compound & symmetry & theory & remark & mixing energy relative to AgIrTe$_{2}$ and AgCoTe$_{2}$ in the R-3m structure [meV per atom] \\
\hline
rhombohedral Ag$_{4}$Co$_{3}$IrTe$_{8}$ & R-3m & MACE-MPA-0 (machine-learned potential) & doubtful: the cell and its end members may not have kept one structure & 12.80 \\